With r2SCAN meta-GGA, we obtain for Ba3PtZn2 (Pnma) an E_form of -0.43 eV atom⁻¹. Calculations on ErAgSn2 (P4/mmm) with r2SCAN+rVV10 yield an E_form of -0.45 eV atom⁻¹.